KLu2AuO4 (space group P-3m1); r2SCAN+rVV10; formation energy per atom: -2.8 eV/atom
V5Re2B8 (space group Immm); DFT-PBE; V/N: 9 Å^3/atom
ZrH3 (space group Pm-3n); DFT-r2SCAN; formation energy per atom: -0.4 eV/atom
BiCdO2Cl (space group P4mm); r2SCAN+rVV10; crystal density: 6.45 g cm⁻³; crystal binding energy relative to isolated atoms: 3.55 eV/atom